First-principles data

According to DD-RSH-CAM, the K_{Al} defect in InAlP2 (P-4m2) has a K–P nearest-neighbour bond length for charge +1 of 2.96 Å, a Δr(K) from the lattice site, q = +1 of 0.68 Å, a K–P nearest-neighbour bond length for charge 0 of 2.86 Å, a Δr(K) from the lattice site, q = 0 of 0.77 Å, a K–P nearest-neighbour bond length for charge -1 of 2.82 Å and a Δr(K) from the lattice site, q = -1 of 0.61 Å.